Simulation summary

Formula & Space group & Case & Functional & Remark & Nuclear quadrupole coupling constant of ⁸⁷Sr [MHz] & net unpaired spin inside the atomic Voronoi polyhedron [electrons] \\
\hline
ordered Hf$_{0.5}$Zr$_{0.5}$O$_2$ & Pc, no. 7 & substitutional C impurity at the O site next to a substitutional Sr impurity at the Hf site, polar orthorhombic phase, Hf and Zr in alternate (001) planes, charge +1, spin 1/2, on the O site with 2 Hf and 2 Zr at a mean 2.19 Å, about C1 symmetry, nucleus: Sr with 7 O at 2.26 to 3.08 Å, part of the defect, 3.13 Å from the atom with the most spin & r2SCAN on HSE06 geometries & this charge is never the stable one & 105 & -0.002 \\